First-principles data

Q: What does optB88-vdW//rev-vdW-DF2 give for the reaction EtCpH* → (EtCp)* + H* on Ru(10-15) (EtCpH: 1-ethylcyclopentadiene) (remark: not checked against measurements)?
A: The energy change of the surface reaction, each species adsorbed on its own is -0.32 eV.

Task: estimate the PBE0-D3(BJ)/SMD//B3LYP-D4 result for H3PO4 attack on a Si(OH)F2-OSiH3 cluster representing SiO2 with Si–O bond rupture in aqueous medium (3 further explicit waters, etchant at 1 mol/L, associative path) (remark: this method missed its lab check; in ωB97M-V/SMD it lies below a neighboring minimum, so is no barrier from that side).
Answer: G_rel of the 2nd TS (H transfer, 25 °C, reference: reactants at infinite separation) 41.7 kJ/mol

Task: estimate the ωB97M-V/SMD//B3LYP-D4 result for Si–Si bond rupture in aqueous medium with OH⁻ as the etching species (silicon represented by the cluster Si(SiH3)(OH)2–SiH3) (3 further explicit waters, etchant at 1 mol/L, associative path) (remark: this method missed its lab check).
Answer: electronic energy of the post-reactive complex measured from the reactants at infinite separation -185.6 kJ/mol

Task: estimate the rev-vdW-DF2//r²SCAN+rVV10 result for the reaction N-H* + MoCl5 → N-MoCl4* + HCl on amorphous Si2N2O slab bearing NH2 (1.7 nm⁻²), OH (3.4 nm⁻²) and NH (3.4 nm⁻²) (1.18 nm² cell) (remark: r2SCAN+rVV10 missed its lab check on barriers; includes a surface proton's move; its edge-sharing tetrahedra may be unusually reactive; one patch of a glass that a learned potential made; the slab has a lower form).
Answer: activation energy from the adsorbed state 0.89 eV